Simulation summary

When Nb2CoIrNi8 in P-4m2, No. 115 (m/n superlattice, m = 1, n = 1) is calculated with DFT (PBEsol), the energy of formation is -0.2 eV/atom.
When Ni3Ge (Pm-3m) is measured, the formation enthalpy is -117 kJ/mol. We ran RPA@r2SCAN on L12 Ni3Ge and found that its energy of formation is -0.3 eV/atom.